Computed values

Within PBE, Co at the Cu position in Na3CuO2 (R-3c) (1 in 4) is found to have a total spin moment per cell of 2 μ_B and a largest local spin magnetic moment μ_spin of 1.716 μ_B.
Within r2SCAN, a neutral In vacancy in Y2GaInN4 (R-3m) (32-atom cell) (remark: doubtful: the moment doesn't fit the electron count, so bands are partly filled on this k-mesh) is found to have a total spin moment per cell of 2.804 μ_B and a largest local spin magnetic moment μ_spin of 0.291 μ_B.
Within PBE, a neutral O interstitial in Mn3O4 (I41/amd) (28-atom cell) (remark: not the ground state; doubtful: the moment doesn't fit the electron count, so bands are partly filled on this k-mesh) is found to have a total spin moment per cell of 49.83 μ_B and a largest local spin magnetic moment μ_spin of 3.897 μ_B.
N substituting for O (site 1 of 2) in Na2TaNbO6 (R3) (1 in 18) was studied in PBEsol, where its total spin moment per cell equals 1 μ_B and its largest local spin magnetic moment μ_spin equals 0.457 μ_B.
Si at the Sb position (site 1 of 4) in Al3AsSb2 (P3m1) (1 in 12) was studied in PBE0 (remark: doubtful: the k-mesh, or the interpolation on it, may be too coarse), where its total spin moment per cell equals 0.000 μ_B and its largest local spin magnetic moment μ_spin equals 0.000 μ_B.
Within r2SCAN, Cl at the S position (site 3 of 3) in KLaSiS4 (P21/m) (12.5% Cl) is found to have a total spin moment per cell of 1 μ_B and a largest local spin magnetic moment μ_spin of 0.198 μ_B.
Within rev-vdW-DF2, a neutral vacant W site (next to 3 Se and 3 Te) in ordered WSe0.5Te1.5 (P3m1) (24-atom cell) (remark: doubtful) is found to have a total spin moment per cell of 0.388 μ_B and a largest local spin magnetic moment μ_spin of 0.047 μ_B.
F substituting for O in ilmenite-type LiAsO3 (R-3) (1 in 24) was studied in PBE+D4, where its total spin moment per cell equals 1 μ_B and its largest local spin magnetic moment μ_spin equals 0.410 μ_B.